First-principles data

O dangling bond (backed by one Si) near the interface of SiO2 on Si(001) under 1.5% biaxial tension, a-SiO2 side of interface 1, d = 5.4 Å by TASK (remark: one site in one model; shallow levels aren't counted) -> stable charge across the gap of Si -1 e
slab model of the orthorhombic Pca21 ZrO2 (111) surface (free-standing, 5 cation layers), polar axis along c, 1 O per surface replaced by 2 Cl each, per 46 Å² cell by one-shot HSE06 on r²SCAN+rVV10 orbitals and geometries (remark: not checked against measurements; it may have no barrier to the lower form; only metastable) -> change in ionisation energy from the bare film (from the bulk band edge, mean of both faces) 0.63 eV